First-principles data

compound & space group & system & method & remark & activation energy of diffusion at a fixed vacancy concentration [eV] \\
\hline
Ta$_2$N (ditantalum nitride) & P$\bar{3}$1m & antimony diffusion via vacancies, substitutional on the Ta site, paired with V_Ta & RPBE on r2SCAN geometries & the same calculation in r2SCAN missed its lab check & 2.72 \\
RuAl (ruthenium aluminide) & Pm$\bar{3}$m & iridium diffusion via vacancies, substitutional on the Al site, paired with V_Al & optB86b-vdW on r2SCAN geometries & the same calculation in r2SCAN missed its lab check; an upper bound; the vacancy wasn't relaxed in its final electronic state & 2.82 \\
ScAl & Pm-3m & Li migration by the vacancy mechanism, on Al's site, paired with a vacancy of Al & DFT (r2SCAN) & this method missed its lab check; the whole cell distorts, so it may depend on the cell's size; an upper bound & 2.98 \\
RhAl & Pm-3m & Si migration by the vacancy mechanism, starting from Si on Rh's site and a vacancy of Rh, whose lowest pair has Si moved to Al's site & optB86b-vdW on r2SCAN geometries & the same calculation in r2SCAN missed its lab check; an upper bound & 2.72 \\
TiAl$_3$ (titanium trialuminide) & I4/mmm & yttrium diffusion via vacancies, substitutional on the Al site, paired with V_Al & optB86b-vdW on r2SCAN geometries & the same calculation in r2SCAN missed its lab check & 0.92 \\
HfC (hafnium carbide) & Fm$\bar{3}$m & cobalt diffusion via vacancies, substitutional on the C site, paired with V_C & RPBE on r2SCAN geometries & the same calculation in r2SCAN missed its lab check; a lower path may be missing & 2.01 \\
Ru$_2$Al$_3$ & I4/mmm & nickel diffusion via vacancies, substitutional on the Ru site, paired with V_Ru & DFT (r2SCAN) & this method missed its lab check; an upper bound & 3.11 \\
IrO$_2$ (iridium oxide) & P4$_2$/mnm & lithium diffusion via vacancies, substitutional on the Ir site, paired with V_Ir & PBEsol on r2SCAN geometries & the same calculation in r2SCAN missed its lab check; a structure wasn't relaxed in its final electronic state & 4.33 \\
ZrB$_2$ (zirconium diboride) & P6/mmm & iron diffusion via vacancies, substitutional on the Zr site, paired with V_Zr & DFT (r2SCAN) & this method missed its lab check; may not be converged with the cell's size & 4.69 \\
MoN (molybdenum mononitride) & Pnma & sodium diffusion via vacancies, on the Mo site, paired with a V_Mo, axes b < c < a & PBEsol on r2SCAN geometries & the same calculation in r2SCAN missed its lab check; the perfect host can distort, which makes this less sure; a structure wasn't relaxed in its final electronic state & 2.85 \\
Ni$_2$Al$_3$ & P$\bar{3}$m1 & titanium diffusion via vacancies, substitutional on the Al site, paired with V_Al & RPBE on r2SCAN geometries & the same calculation in r2SCAN missed its lab check; an upper bound & 0.60 \\
WC (tungsten carbide) & P$\bar{6}$m2 & bismuth diffusion via vacancies, substitutional on the W site, paired with V_W & DFT (r2SCAN) & this method missed its lab check & 3.25 \\
NiSi$_2$ (nickel disilicide) & Fm$\bar{3}$m & sodium diffusion via vacancies, substitutional on the Si site, paired with V_Si & optB86b-vdW on r2SCAN geometries & the same calculation in r2SCAN missed its lab check & 1.24 \\
RhSi (rhodium silicide) & Pnma & tin diffusion via vacancies, Si-site species + V_Si pair, cell setting with b < a < c & PBEsol on r2SCAN geometries & the same calculation in r2SCAN missed its lab check & 1.10 \\
TiB$_2$ (titanium diboride) & P6/mmm & rhenium diffusion via vacancies, substitutional on the Ti site, paired with V_Ti & optB86b-vdW on r2SCAN geometries & the same calculation in r2SCAN missed its lab check; may not be converged with the cell's size & 6.14 \\
Ni3Si & Pm-3m & Ru migration by the vacancy mechanism, on Ni's site, paired with a vacancy of Ni & DFT (r2SCAN) & this method missed its lab check; an upper bound & 1.10 \\
TaC (tantalum carbide) & Fm$\bar{3}$m & bismuth diffusion via vacancies, substitutional on the Ta site, paired with V_Ta & optB86b-vdW on r2SCAN geometries & the same calculation in r2SCAN missed its lab check; a saddle isn't fully relaxed & 4.89 \\
RuTi & Pm$\bar{3}$m & lithium diffusion via vacancies, substitutional on the Ti site, paired with V_Ti & optB86b-vdW on r2SCAN geometries & the same calculation in r2SCAN missed its lab check; may not be converged with the cell's size; an upper bound & 3.13 \\
ZrN (zirconium nitride) & Fm$\bar{3}$m & germanium diffusion via vacancies, substitutional on the N site, paired with V_N & PBEsol on r2SCAN geometries & the same calculation in r2SCAN missed its lab check & 3.32 \\
Ti$_2$N (dititanium nitride) & P4$_2$/mnm & scandium diffusion via vacancies, substitutional on the Ti site, paired with V_Ti & DFT (r2SCAN) & this method missed its lab check & 2.33 \\
TiSi (titanium monosilicide) & Pnma & rhodium diffusion via vacancies, on the Ti site, paired with a V_Ti, axes b < c < a & PBEsol on r2SCAN geometries & the same calculation in r2SCAN missed its lab check & 2.82 \\
AuAl$_2$ (purple plague) & Fm$\bar{3}$m & cobalt diffusion via vacancies, substitutional on the Al site, paired with V_Al & PBEsol on r2SCAN geometries & the same calculation in r2SCAN missed its lab check & 0.71 \\
TiC (titanium carbide) & Fm$\bar{3}$m & rhodium diffusion via vacancies, substitutional on the Ti site, paired with V_Ti & RPBE on r2SCAN geometries & the same calculation in r2SCAN missed its lab check; an upper bound; a lower path may be missing & 4.35 \\
HfB2 & P6/mmm & Ca migration by the vacancy mechanism, on Hf's site, paired with a vacancy of Hf & optB86b-vdW on r2SCAN geometries & the same calculation in r2SCAN missed its lab check; may not be converged with the cell's size & 6.50 \\
CuAl2 & I4/mcm & Nb migration by the vacancy mechanism, on Al's site, paired with a vacancy of Al & DFT (r2SCAN) & this method missed its lab check & 0.80 \\
Ti3SiC2 & P63/mmc & K migration by the vacancy mechanism, on Si's site, paired with a vacancy of Si & DFT (r2SCAN) & this method missed its lab check & 0.92 \\
OsAl & Pm$\bar{3}$m & iridium diffusion via vacancies, substitutional on the Al site, paired with V_Al & optB86b-vdW on r2SCAN geometries & the same calculation in r2SCAN missed its lab check; an upper bound & 3.22 \\
Ta2AlC & P63/mmc & Pd migration by the vacancy mechanism, on Al's site, paired with a vacancy of Al & RPBE on r2SCAN geometries & the same calculation in r2SCAN missed its lab check & 0.82 \\
IrSi (iridium monosilicide) & Pnma & titanium diffusion via vacancies, Ir-site species + V_Ir pair, cell setting with b < a < c & PBEsol on r2SCAN geometries & the same calculation in r2SCAN missed its lab check; an upper bound & 3.06 \\
RuSi (ruthenium monosilicide) & Pm$\bar{3}$m & platinum diffusion via vacancies, substitutional on the Ru site, paired with V_Ru & PBEsol on r2SCAN geometries & the same calculation in r2SCAN missed its lab check; may not be converged with the cell's size; an upper bound & 3.63 \\
WSi$_2$ (tungsten disilicide) & I4/mmm & gallium diffusion via vacancies, substitutional on the Si site, paired with V_Si & PBEsol on r2SCAN geometries & the same calculation in r2SCAN missed its lab check; may not be converged with the cell's size & 0.82 \\
Mo2C & Pbcn & La migration by the vacancy mechanism, on Mo's site, paired with a vacancy of Mo, axes a < c < b & optB86b-vdW on r2SCAN geometries & the same calculation in r2SCAN missed its lab check & 1.84 \\